{"compound": "Rb2InBiBr6", "space_group": "No. 146", "method": "DFT (PBEsol)", "reciprocal of the direction-averaged inverse hole effective mass [mₑ]": 0.169}
{"compound": "Li2HgSiSeTe3", "space_group": "P1", "method": "DFT (PBEsol)", "reciprocal of the direction-averaged inverse hole effective mass [mₑ]": 1.134}
{"compound": "CsTaN2O8", "space_group": "No. 12", "method": "DFT (PBEsol)", "remark": "doubtful", "reciprocal of the direction-averaged inverse hole effective mass [mₑ]": 3.279}
{"compound": "Zn3SSeTe", "space_group": "No. 44", "system": "-3% uniaxial strain along [010]", "method": "vdW-DF", "remark": "doubtful", "reciprocal of the direction-averaged inverse hole effective mass [mₑ]": 0.272}
{"compound": "ordered CoAsTe0.75Se0.25", "space_group": "No. 146", "system": "on the lattice of Ir4As4Te3Se", "method": "DFT (r2SCAN)", "reciprocal of the direction-averaged inverse hole effective mass [mₑ]": 0.352}
{"compound": "CaGaAlSe2TeS", "space_group": "P1", "method": "DFT (PBEsol)", "remark": "doubtful", "reciprocal of the direction-averaged inverse hole effective mass [mₑ]": 1.228}
{"compound": "Ir2BiAsS2", "space_group": "No. 4", "method": "DFT (r2SCAN)", "reciprocal of the direction-averaged inverse hole effective mass [mₑ]": 0.467}
{"compound": "Na2SiS3", "space_group": "No. 36", "method": "DFT (r2SCAN)", "reciprocal of the direction-averaged inverse hole effective mass [mₑ]": 1.296}
{"compound": "BaTa2S6", "space_group": "C2/m", "method": "DFT (PBEsol)", "reciprocal of the direction-averaged inverse hole effective mass [mₑ]": 0.475}
{"compound": "ordered Sn0.5Ge0.5SSe", "space_group": "No. 8", "system": "+1% biaxial strain in the (100) plane", "method": "r²SCAN+D3(BJ)", "reciprocal of the direction-averaged inverse hole effective mass [mₑ]": 0.581, "energy difference ΔE with respect to the unstrained lattice [meV/atom]": 2.175, "average of the two in-plane principal stresses (tension taken as positive) [GPa]": 1.565}
{"compound": "C6H4ClN3", "space_group": "No. 2", "system": "at 1.5 GPa", "method": "optPBE-vdW", "remark": "doubtful", "reciprocal of the direction-averaged inverse hole effective mass [mₑ]": 3.749}
{"compound": "C10H12N2", "space_group": "P21/c", "system": "at 0.5 GPa", "method": "rVV10", "reciprocal of the direction-averaged inverse hole effective mass [mₑ]": 1.996}
{"compound": "AuCuBi2O2Se2", "space_group": "No. 115", "method": "DFT (r2SCAN)", "reciprocal of the direction-averaged inverse hole effective mass [mₑ]": 0.413}
{"compound": "Ca5Bi2O2", "space_group": "P4/mmm", "method": "MS-B86bl", "reciprocal of the direction-averaged inverse hole effective mass [mₑ]": 0.205}
{"compound": "ordered Mg0.25Cd0.75S0.5Se0.5", "space_group": "No. 160", "method": "DFT (r2SCAN)", "reciprocal of the direction-averaged inverse hole effective mass [mₑ]": 0.564}
{"compound": "Cd3Al2S5Se", "space_group": "No. 146", "method": "AK13", "reciprocal of the direction-averaged inverse hole effective mass [mₑ]": 2.242}
{"compound": "C8H7BrO2", "space_group": "P-1", "system": "-1% biaxial strain in the (001) plane", "method": "r²SCAN+D3(BJ)", "remark": "doubtful", "reciprocal of the direction-averaged inverse hole effective mass [mₑ]": 3.060}
{"compound": "C22H24S2", "space_group": "No. 2", "system": "at 1 GPa", "method": "r²SCAN+D3(BJ)", "remark": "doubtful", "reciprocal of the direction-averaged inverse hole effective mass [mₑ]": 2.357}
{"compound": "Pb6STe5", "space_group": "C2/m", "system": "+1% biaxial strain in the (010) plane", "method": "GLLB-SC", "remark": "doubtful", "reciprocal of the direction-averaged inverse hole effective mass [mₑ]": 0.188}
{"compound": "YZnAsO", "space_group": "No. 129", "method": "DFT-LDA", "reciprocal of the direction-averaged inverse hole effective mass [mₑ]": 0.308}
{"compound": "Ba3GeO5", "space_group": "No. 215", "method": "DFT (PBEsol)", "remark": "doubtful", "reciprocal of the direction-averaged inverse hole effective mass [mₑ]": 1.000}
{"compound": "rock-salt RbF", "space_group": "Fm-3m", "method": "PBEsol+D3(BJ)", "remark": "doubtful", "reciprocal of the direction-averaged inverse hole effective mass [mₑ]": 2.418}
{"compound": "RbKCuAs", "space_group": "No. 11", "method": "SOGGA", "remark": "doubtful", "reciprocal of the direction-averaged inverse hole effective mass [mₑ]": 2.380}
{"compound": "Au2AlBSe4", "space_group": "No. 82", "method": "DFT (r2SCAN)", "remark": "doubtful", "reciprocal of the direction-averaged inverse hole effective mass [mₑ]": 0.713}